Calculated properties

With PBEsol on HSE06 geometries, we obtain for interstitial Co in monoclinic HfO2 [P21/c] (charge +1, spin 1, about Ci symmetry, nucleus: Hf with 7 O at 2.04 to 2.24 Å, 3.79 Å from the atom with the most spin, mean of 2 alike) (remark: hardly checked against measurements for such a metal; the isotropic part lacks core polarization) an isotropic ¹⁷⁷Hf hyperfine coupling a of 0.36 MHz and an axial ¹⁷⁷Hf hyperfine coupling b (A∥ = a + 2b) of 0.23 MHz.